Formula  Space group  Theory  Result
HgBHS  R3m  r2SCAN+rVV10  B–H nearest-neighbor distance 1.20 Å; B–S nearest-neighbor distance 1.95 Å; Hg–H nearest-neighbor distance 3.05 Å
Ra$_{2}$NiBr$_{6}$  P2$_{1}$/c  r2SCAN+U+rVV10  Ni–Br nearest-neighbor distance 2.55 Å; Ra–Br nearest-neighbor distance 3.36 Å